DFT results

When wurtzite-derived Zn3MoN4 is calculated with r2SCANh, the formation energy per atom is -0.36 eV atom⁻¹.
We ran r2SCANh on Al5Sb3Te3 (space group Pmm2) and found that its computed E_g^dir is 1.73 eV, its computed fundamental gap including spin–orbit effects is 1.60 eV, its mass density is 4.31 g/cc and its energy above the convex hull of competing phases is 11 meV/atom.